DFT results

formula	theory	length of the breaking Al-C bond in the transition state [Å]	transition-state imaginary-mode wavenumber with immobile slab atoms, sign dropped [cm^-1]	net Bader charge of the adsorbate at the transition state [e]	change in forward activation energy on including zero-point energy [eV]
the reaction Al(CH3)* → Al* + CH3* on Al-terminated γ-TiAl(110)	rev-vdW-DF2	2.68	127	-0.87	-0.03